r²SCAN gives a freestanding 0.43-nm-thick (100)-oriented thin film of tetragonal dimolybdenum nitride [I4$_1$/amd, #141] (2-monolayer film, J ∥ [001], 300 K) (remark: not checked against measurements) a ballistic conductance per unit width at E − E$_F$ = -0.2 eV of 4.30 G₀/nm, a ballistic conductance per unit width at E − E$_F$ = -0.1 eV of 5.28 G₀/nm, a ballistic conductance per unit width at E − E$_F$ = +0.1 eV of 5.02 G₀/nm and a ballistic conductance per unit width at E − E$_F$ = +0.2 eV of 4.18 G₀/nm.

r2SCAN-D4//ωB97X-D3(BJ) predicts that the gas-phase dissociative ionization e⁻ + MePO3H2 → CH2P(O)(OH)2 + H⁺ + 2 e⁻ (parent molecule: methylphosphonic acid) (remark: not checked against measurements) has a 0 K thermochemical limit for the reaction of 17.80 eV.

PBEsol ΔSCF on r2SCAN geometries predicts that an O atom (bonded to 2 Hf at 1.99 to 2.01 Å and 1 Ti at 2.36 Å; 2.0 Å from the defect's centre; 2.3 Å into the monoclinic HfO2(010) from the electrode's outer plane) at an O vacancy (4.2 Å into the monoclinic HfO2(010) from the electrode's outer plane) in a stack of monoclinic HfO$_2$(010) sandwiched between TiN(001) electrodes (remark: atoms' shifts narrowly missed their lab check; one small model of the interface; the stack has a lower, rebuilt form; atoms move off their sites; the oxide's binding energies are probably too high) has an O 1s core-electron binding energy (CEBE) from the Fermi level, with one-line calibration to experiment of 531.03 eV.

r2SCAN+rVV10 gives a rutile cell of 16 TiO$_2$ formula units with 2 Ti replaced with Al and 1 O atom removed (lowest arrangement found, (001) film clamped to the lattice of RuO2, space group Fmm2, the ideal rutile cell's axes a ≤ b) (remark: not checked against measurements; the rutile cell can't hold a distortion that may lower it; functionals disagree on whether it's polar; undoped rutile TiO2 comes out much too soft; includes local shifts around the defects) a mean Ti polar displacement along the a axis of 0.031 Å, an average polar displacement of Ti along b of 0.031 Å and an avg. Ti polar shift ∥ c of 0.000 Å.

rev-vdW-DF2 gives AlH(ads) on IrAl(110) with Al/Ir termination (remark: some starts fell apart, so it may be short-lived) a net QTAIM charge on the adsorbate of 1.21 e, a work function change upon adsorption at one adsorbate per 1.02 nm² of -0.06 eV and a highest harmonic vibrational frequency of the adsorbate of 1874 cm-1.

rev-vdW-DF2 gives dissociation of cyclo[C(CH$_2$CH$_3$)CH$_2$CH$_2$CH$_2$CH]* into cyclo[C(CH$_2$CH$_3$)CH$_2$CH$_2$CHCH]* and H* on the Ru/Si-terminated (110) slab of CsCl-type RuSi (remark: this method missed its lab check) an energy barrier for the surface reaction from the adsorbed initial state of 0.86 eV and a transition-state energy referenced to the vapor-phase reactant of -0.07 eV.

optB88-vdW//rev-vdW-DF2 gives the reaction acac* + HCOOH* → Hacac* + HCOO* on Ru(10-11) (Hacac: acetylacetone (enol), acac: acetylacetonate) (remark: not checked against measurements) a reaction energy E$_{rxn}$, non-interacting separate adsorbates of -0.30 eV.

a collision-limit estimate on PBE0-D3(BJ) predicts that the gas-phase reaction GaCl2(OMe) → GaCl2 + OMe (remark: not checked against measurements) has a log10 of an upper bound on the high-pressure rate constant in s⁻¹ at 200 °C of -18.1, a log10 of an upper bound on the high-pressure rate constant in s⁻¹ at 300 °C of -11.7 and a log10 of an upper bound on the high-pressure rate constant in s⁻¹ at 400 °C of -7.2.

HSE gives the V$_\text{Si}$–C$_\text{Si}$ complex in zincblende Si$_{0.5}$Ge$_{0.5}$ [F$\bar{4}$3m, #216] (an ordered alloy, charge +1, spin 1/2, about Cs symmetry, nucleus: Si with 4 Ge at 2.39 to 2.47 Å, 2.47 Å from the atom with the most spin, mean of 2 alike) (remark: sensitive to the k-mesh) a net unpaired spin inside the atomic Voronoi polyhedron of 0.038 electrons, a net s-electron spin within the atom's projector augmented-wave sphere of 0.002 electrons, an integrated p spin density inside the atomic PAW sphere of 0.009 electrons and an atomic d spin population ρ$_d$ (PAW sphere) of 0.002 electrons.

r2SCAN+rVV10 gives antipolar Pbca-HfO$_2$ with 3.12% of the host cations replaced by magnesium and 1.56% of the oxygen sites left vacant to compensate (epitaxially strained to the (111) plane of the polar phase at +3% biaxial strain, in its own lowest-energy orientation, single Hf$_{31}$MgO$_{63}$ SQS) an average volume per cation of 34.21 Å^3 and an average in-plane stress (positive = tensile, negative = compressive) of 11.4 GPa.

ωB97X-D3(BJ) gives the product complex of the gas-phase abstraction Rh(acac)(cod) + OH → Rh(cyclo[CH2CH2CHCHCH2CHCHCH])(acac) + H2O (doublet; acac: acetylacetonate, cod: 1,5-cyclooctadiene) a S − ΣS(free reactants) at 298 K, 1 bar of -102.5 J/(mol K), a net Hirshfeld charge on the first reactant moiety of 0.18 e and a spin density summed over the first reactant's atoms of 1.00.

HSE06 on r2SCAN geometries predicts that an O atom (bonded to 2 In and 1 Zn; 2.95 Å from the defect) at an O vacancy (charge 0; the missing O was bonded to 1 In, 1 Ga and 2 Zn; nearest metals Ga at 1.6 Å, Zn at 1.8 Å, In at 2.2 Å, Zn at 2.6 Å and Ga at 3.5 Å) in amorphous InGaZnO4 of low density (5.53 g/cm³) (remark: such values missed their lab check; a learned potential made the glass) has a C_Q(¹⁷O) of 5.36 MHz.

PBE0-D3(BJ) predicts that the gas-phase reaction ReO3(OiPr) → ReO3 + OiPr has a r(Re-O), leaving ligand, reactant geometry of 1.832 Å, a summed Wiberg-Mayer bond order to the departing ligand of 0.86, a relaxed bond force constant k$_{relaxed}$ for the bond that dissociates of 484 N/m, a QTAIM charge of the leaving ligand in the reactant of -0.42 e and an electronic dissociation energy with fragments kept at their geometries in the reactant of 442 kJ mol⁻¹.

transition-state theory with Eckart tunneling on ωB97M-V//ωB97X-D3(BJ) gives the gas-phase abstraction Ti(N(CH3)2)4 + CH3 → Ti(CH3NCH2)(N(CH3)2)3 + CH4 (remark: not checked against measurements) a log10 of the reaction efficiency k/k$_{coll}$ at 100 °C in the high-pressure limit of -7.7, a log10 of the reaction efficiency k/k$_{coll}$ at 200 °C in the high-pressure limit of -6.9, a log10 of the reaction efficiency k/k$_{coll}$ at 300 °C in the high-pressure limit of -6.4 and a log10 of the reaction efficiency k/k$_{coll}$ at 400 °C in the high-pressure limit of -5.9.

RPBE-D3//r2SCAN+rVV10 predicts that AlN(0001) with NH$_2$ on three of every four top Al atoms and NH$_3$ on the fourth, with adsorbed CO$_2$ (coverage 1.00 per nm², reacted: CH2NO2 (with NH2 from the surface, on Al)) (remark: not checked against measurements; the slab has an unscreened polarization field; other products may be lower) has a reactive adsorption energy from the gas (negative if exothermic) of -0.60 eV.

harmonic transition-state theory on rev-vdW-DF2 gives the reaction CFO* → CF* + O* on Rh(211) (remark: this method missed its lab check on barriers) a log10 k$_f$(200 °C) in s⁻¹ of -0.3, a log10 k$_f$(300 °C) in s⁻¹ of 1.8, a log10 k$_f$(400 °C) in s⁻¹ of 3.4 and a log10(k$_{rev}$/s⁻¹) at 300 °C, per site at unit coverages of 1.2.

transition-state theory on r2SCAN+rVV10 (no better than guessing on published processes) predicts that the initial uptake of MoO2Cl2 after the inhibitor bis(dimethylamino)dimethylsilane (100 Pa; a layer with a one-molecule gap in each cell wherever it stays) on adsorbate-free Mo(110) paired with beta-Si$_3$N$_4$(0001) having 6.0 OH and 6.0 NH per square nanometre (precursor partial pressure 10 Pa) (remark: this method missed its lab check on sticking probabilities; first steps on ideal surfaces, not a film's selectivity; the slab has a lower form; this approach missed its lab check on selectivity; uptake on Mo(110) is rough) has a log10 of the uptake rate on Mo(110) over that on hydroxylated Si$_3$N$_4$ at 250 °C of 4.8, a log10 of the uptake rate on Mo(110) over that on hydroxylated Si$_3$N$_4$ at 400 °C of 4.7 and a log10 of the uptake rate on Mo(110) over that on hydroxylated Si$_3$N$_4$ at 550 °C of 4.5.

rev-vdW-DF2 predicts that CH$_3$N(C)CH$_2$CH$_2$N(ads) on NiAl(110) with Al/Ni termination has a net QTAIM charge on the adsorbate of -1.93 e, a work function change upon adsorption at one adsorbate per 0.94 nm² of -1.20 eV and a highest harmonic vibrational frequency of the adsorbate of 3038 cm-1.

PBE0-D3(BJ)/SMD//B3LYP-D4 gives F⁻ attack on a Ge(OH)$_3$-OGeH$_3$ cluster representing GeO$_2$ with Ge–O bond rupture in aqueous medium (1 M etchant, 3 more waters treated explicitly, associative channel, distinct from the lowest-lying path found) (remark: this method missed its lab check) a ΔG‡(25 °C, largest rise from reactants or any earlier minimum) of 71.7 kJ mol⁻¹.

PBEsol on HSE06 geometries gives the H$_\text{i}$–H$_\text{i}$ complex in β-trisilicon tetranitride (charge -1, spin 1/2, about Cs symmetry, nucleus: Si with 4 N at 1.70 to 1.74 Å, 3.13 Å from the atom with the most spin) (remark: this charge is never the stable one) a net unpaired spin inside the atomic Voronoi polyhedron of 0.031 electrons.

r2SCAN+rVV10 on rescaled rev-vdW-DF2 geometries predicts that substitutional As at the Ti site 1.3 Å below the Al-terminated Al$_3$Ti(110) surface (off-site relaxation of As) (remark: the same calculation in rev-vdW-DF2 missed its lab check on pure metals) has a formation energy of substitutional As at the Ti site relative to AsH$_3$(g) − 3/2 H$_2$(g) and Ti(s) of 1.34 eV and a solute segregation energy (zero at the corresponding site 4.0 Å deep, negative where this site is more stable) of -0.10 eV.

scalar-relativistic ωB97M-V gives an isolated neutral Cr–Fe atom pair (lowest electronic state found, head-on collision, vs. center-of-mass energy) (remark: not checked against measurements) a minimum internuclear distance at a collision energy of 1 eV of 1.812 Å, a minimum internuclear distance at a collision energy of 3 eV of 1.569 Å, a minimum internuclear distance at a collision energy of 10 eV of 1.281 Å, a minimum internuclear distance at a collision energy of 30 eV of 1.100 Å, a minimum internuclear distance at a collision energy of 100 eV of 0.887 Å and a minimum internuclear distance at a collision energy of 300 eV of 0.692 Å.

HSE predicts that Li$_\text{Ga}$ in β-gallia (Ga site surrounded by 4 O atoms averaging 1.84 Å away, m$_{tot}$(q = +1) = 3 μB, m$_{tot}$(q = 0) = 2 μB, q = 0 not in its ground-state configuration) (remark: the spin is unsure; the host also self-traps holes; such energies were too low in their lab check) has a vertical optical ionization energy, hole to the valence band, initial charge state +1 of 2.14 eV.

r2SCAN+rVV10 predicts that a Pca2_1 ZrO$_2$ (110) slab in vacuum (12 cation layers) (polar axis: c, adsorbates: none) (remark: not checked against measurements) has a mean nearest-neighbor cation–anion distance in cation layer 1 from the surface (two-face average) of 2.075 Å, a mean nearest-neighbor cation–anion distance in cation layer 2 from the surface (two-face average) of 2.143 Å, a mean nearest-neighbor cation–anion distance in cation layer 3 from the surface (two-face average) of 2.144 Å, a mean nearest-neighbor cation–anion distance in cation layer 4 from the surface (two-face average) of 2.148 Å, a mean nearest-neighbor cation–anion distance in cation layer 5 from the surface (two-face average) of 2.148 Å and a mean nearest-neighbor cation–anion distance in cation layer 6 from the surface (two-face average) of 2.148 Å.

HSE06 on r2SCAN+rVV10 geometries predicts that the polar o-phase of Hf$_{0.5}$Zr$_{0.5}$O$_2$ (space group Pca2_1) doped with Nb at 12.5% of cation sites and charge-balanced by vacancies on 3.12% of cation sites (fully relaxed, one Zr$_{14}$Hf$_{13}$Nb$_4$O$_{64}$ SQS, lowest unconstrained polarization switching pathway found for 32 f.u.) has a calculated energy band gap (at the transition state) of 4.6 eV.

r2SCAN+rVV10 with PBEsol's Born charges and ε∞ predicts that rutile TiO2 with 2 Ga for Ti and 2 interstitial Li in 8 formula units (lowest arrangement found, stress-free, space group C2, the ideal rutile cell's axes a ≤ b, single domain at 0 K and fixed strain) (remark: this method missed its lab check; functionals give different forms of the rutile cell; undoped rutile TiO2 comes out much too soft) has a smallest principal value of the zero-frequency dielectric tensor of 13.1, an intermediate principal static relative permittivity of 37.4 and a largest eigenvalue of the static dielectric tensor of 51.2.

r2SCAN+rVV10 predicts that a vertical stack of monolayer GaS (top) and polar monolayer CuInP$_2$S$_6$ (bottom) (GaS on the polar layer's Cu-free face, √3×√3 on 1×1 cells twisted by 30°, polar layer strained to fit with its dipole pointing away from the interface) (remark: not checked against measurements) has a calculated energy band gap of 1.7 eV.

r2SCAN-D4//ωB97X-D3(BJ) gives the reactant complex of the gas-phase protolysis Cu(iPr-amd) + HI → CuI + HiPr-amd (singlet; HiPr-amd: N,N'-diisopropylacetamidine, iPr-amd: N,N'-diisopropylacetamidinate) (remark: not checked against measurements) a H$_{rel}$ (298 K, separated reactants as zero) of -152.3 kJ mol⁻¹.

rev-vdW-DF2 on r2SCAN+rVV10 geometries gives single Fe atom on freestanding pristine monolayer 1T-HfS$_2$ (remark: the same calculation in r2SCAN+rVV10 missed its lab check) an adsorption energy at the most stable site, relative to the isolated atom (positive = bound) of 3.91 eV.

ωB97M-V//ωB97X-D3(BJ) gives the gas-phase dissociative electron attachment e⁻ + BH2(tBu) → BH2 + tBu⁻ (remark: not checked against measurements) a 0 K thermochemical limit for the reaction of 4.25 eV.

CCSD(T)//ωB97X-D3(BJ) gives gaseous AuMe(N2) (name: (dinitrogen)(methyl)gold) (remark: not checked against measurements) a first vertical ionization energy of 9.42 eV, an IE_ad of 9.27 eV, an electron affinity (adiabatic) of -0.06 eV and a vertical detachment energy (VDE) of the anion of 0.51 eV.

r2SCAN with semicore states gives an O atom (bonded to 2 Ga and 1 Zn at 1.83 to 1.98 Å) (the higher in coupling of 2 such) in amorphous Ga-Zn oxide (Ga:Zn = 2:1) (defect-free, quenched sample 2) (remark: such values missed their lab check; a learned potential made the glass) a C_Q(¹⁷O) of 5.44 MHz.